DFT results

DFT (PBE) predicts that the (11-20) surface of CoPtSi4 (R-3m) (5.8 Å film) has a work function of 4.92 eV.
DFT (PBE) gives the (10-10) surface of breithauptite (NiSb) (P6<sub>3</sub>/mmc) (10.3-Å-thick slab) a work function of 4.46 eV.
DFT (PBE) gives the (100) surface of FeLiP (P4/nmm) (3.6-Å-thick slab) (remark: doubtful) a work function of 3.96 eV.
DFT (PBEsol) predicts that the (11-20) surface of InS<sub>2</sub>Ta (P-6m2) (9.8-Å-thick slab) has a work function of 4.15 eV.
DFT-LDA gives the (010) surface of FeB-type SiTi (Pnma) (11.0-Å-thick slab) a work function of 3.96 eV.
r2SCAN+rVV10 predicts that the (11-20) surface of C<sub>2</sub>NbSi (R3m) (9.6-Å-thick slab) has a work function of 4.01 eV.
DFT (PBEsol) gives the (100) surface of AsBaFe<sub>2</sub>P (I4mm) (7.7-Å-thick slab) (remark: doubtful) a work function of 3.82 eV.
DFT (PBEsol) predicts that the (100) surface of Cr2AlAs (P21) (9.3 Å film) (remark: doubtful) has a work function of 4.30 eV.
DFT (PBEsol) predicts that the (010) surface of B<sub>2</sub>CoFe (Pmc2<sub>1</sub>) (11.7-Å-thick slab) has a work function of 4.77 eV.
DFT-LDA predicts that a free-standing 2D crystal of ordered W<sub>0.5</sub>Mo<sub>0.5</sub>O<sub>3</sub> (Amm2) (3 layers thick) (remark: doubtful) has a work function of 8.96 eV.
WC predicts that a free-standing 2D crystal of SeTe<sub>3</sub>TiW (remark: doubtful) has a work function of 5.06 eV.
DFT-LDA predicts that the (11-20) surface of FeMnNi (P3m1) (3.6-Å-thick slab) (remark: doubtful) has a work function of 4.57 eV.